monoclinic hafnium oxide, Y substituting for Hf paired with F substituting for O, charge +1, spin 1/2, on the O site with 3 Hf at a mean 2.08 Å, about C1 symmetry, nucleus: F with 2 Hf at 2.11 to 2.26 Å and 1 Y at 2.23 Å, part of the defect, 2.82 Å from the atom with the most spin / PBEsol on HSE06 geometries (remark: in a test radical the isotropic part was over 25% off the all-electron value) / isotropic part of the fluorine-19 hyperfine coupling 1.31 MHz / anisotropic ¹⁹F hyperfine constant b (A∥ = a + 2b) 4.78 MHz